monoclinic CeCuS2 (space group P21/c, #14) | HSE | calculated energy band gap: 2.09 eV
orthorhombic GeSiB7As7 (space group Pmm2, #25) | HSE | calculated energy band gap: 0.83 eV
monoclinic CuAgP4 (space group P21, #4) | HSE | calculated energy band gap: 1.47 eV
tetragonal SrCaAuSb (space group P4/nmm, #129) | r²SCANh | calculated energy band gap: 1.00 eV
trigonal Lu2HfN3 (space group P-3m1, #164) | r²SCAN | calculated energy band gap: 0.00 eV
AlWO4 (space group Cmmm) | r²SCAN+U | calculated energy band gap: 2.07 eV
monoclinic YAl3O6 (space group C2/m, #12) | r²SCAN | calculated energy band gap: 5.63 eV
TlSn2Br5 (space group P21/c) | r²SCAN+rVV10 | calculated energy band gap: 2.79 eV
rhombohedral CaZnO2 (space group R-3m, #166) | an optimally tuned hybrid with spin-orbit coupling | calculated energy band gap: 4.90 eV
In2TeSe4 (space group I4/m) | r²SCAN+rVV10 | calculated energy band gap: 1.62 eV
Ba5CaGa2N6 (space group P1) | r²SCAN | calculated energy band gap: 0.60 eV
monoclinic ordered Hg0.5Zn0.5SiAs1.5P0.5 (space group Pc, #7) | r²SCANh | calculated energy band gap: 1.78 eV
monoclinic B25C6N25 (space group Pm, #6) | HSE | calculated energy band gap: 3.50 eV
Ga3OCl5 (space group P-1) | r²SCAN+rVV10 | calculated energy band gap: 4.10 eV
BaNb2O4 (space group Pmmn) | HSE | calculated energy band gap: 1.49 eV
KNaAl2Sb8 (space group Pm) | r²SCAN+rVV10 | calculated energy band gap: 0.31 eV
Cs2Ge2Te5 (space group C2/c) | HSE | calculated energy band gap: 1.69 eV
triclinic ScTi(BO3)2 (space group P-1, #2) | HSE | calculated energy band gap: 2.96 eV
tetragonal Na2PdH4 (space group P4/mmm, #123) | HSE | calculated energy band gap: 1.33 eV
tetragonal MgC2 (space group P42/mnm, #136) | DD-RSH-CAM | calculated energy band gap: 4.83 eV
orthorhombic ordered K0.5Na0.5MgHF2 (space group Immm, #71) | r²SCAN+rVV10 | calculated energy band gap: 6.03 eV
orthorhombic SrPoO3 (space group Imma, #74) | vdW-DF-cx | calculated energy band gap: 0.62 eV
rhombohedral SrBi6S4 (space group R-3m, #166) | r²SCAN | calculated energy band gap: 0.00 eV
Ti3Si (space group I-4) | r²SCAN | calculated energy band gap: 0.00 eV
half-Heusler ZrCoBi | DD-r²SCANH with spin-orbit coupling | calculated energy band gap: 1.34 eV
monoclinic SrWON2 (space group Cc, #9) | HSE | calculated energy band gap: 1.66 eV
orthorhombic Y2ZrO5 (space group Cmcm, #63) | HSE | calculated energy band gap: 5.85 eV
cubic MgS2 (space group Pa-3, #205) | HSE | calculated energy band gap: 3.55 eV
monoclinic (NF3)(CF4) (space group P21/c, #14) | HSE06+D3 | calculated energy band gap: 9.40 eV
triclinic SmYbHf2Si8C3N11 (space group P1, #1) | HSE (remark: 4f levels left out) | calculated energy band gap: 2.30 eV
CuAu-type NiPt | r²SCAN | calculated energy band gap: 0.00 eV [experimental value: Pt0.5Ni0.5 (alloy, disordered fcc, Fm-3m): band gap = 0 eV (a metal, no gap)]
ZnBeTe2 (space group Pna21) | HSE | calculated energy band gap: 2.74 eV